Calculated properties

## monoclinic Nb₂PdS₆ [C2/m]
r2SCAN+rVV10 results
net magnetization: 0.0 μB per atom

## Cs2NpBr6 [Fm-3m]
r2SCAN+rVV10 results
net magnetization: 0.0 μB per atom

## rhombohedral Al₃Co₃FeNi [R3̄m]
r2SCAN results
net magnetization: 0.8 μB per atom

## orthorhombic C₂CuN₂Tl [Immm]
r2SCAN results
net magnetization: 0.0 μB per atom

## monoclinic F₆FeNi [P2₁/c]
r2SCAN results
net magnetization: 0.0 μB per atom

## triclinic Si₂O₃(OH)₂·3H₂O [P1]
r2SCAN results
net magnetization: 0.0 μB per atom

## orthorhombic Co₂As (dicobalt arsenide) [Amm2]
r2SCAN results
net magnetization: 0.0 μB per atom

## triclinic Al₂Se₃ (aluminium selenide) [P1]
HSEsol results
net magnetization: 0.0 μB per atom

## rhombohedral AgCs₃SeTe [R3c]
r2SCAN results
net magnetization: 0.0 μB per atom

## TaFeRu2 [Fm-3m]
r2SCAN results
net magnetization: 1.2 μB per atom

## RbSn2Cl5 [I4/mcm]
r2SCAN results
net magnetization: 0.0 μB per atom

## cubic O₃SbTa [F4̄3m]
r2SCAN+D4 results
net magnetization: 0.0 μB per atom